We ran SCAN+rVV10 on nickel palladium oxide (Ni₃PdO₄) in Fmmm (remark: doubtful: it includes the strain energy of another functional's geometry) and found that its energy of mixing from PdO and NiO in the P42/mmc structure is 11.77 meV/atom.

We ran r2SCAN+rVV10 on NiPdO2 in I4122 (remark: doubtful: it includes the strain energy of another functional's geometry) and found that its energy of mixing from PdO and NiO in the P42/mmc structure is 24.95 meV/atom.